vacant O site with NH introduced, located close to where amorphous SiO₂ meets amorphous InGaZnO₄ in model 2, in the amorphous InGaZnO₄, 2.3 Å away from interface 1 by HSE (remark: one site in one model; the passivant doesn't stay bonded at the defect) → M_tot (spin) for charge state +1 1 μB, highest Hirshfeld atomic spin density, on N, q = +1 0.80 μB